DFT results

Hf14ReTe10 (I4/m); r2SCAN+rVV10; density of states within about 0.4 eV of the Fermi level: 0.401 states/eV per atom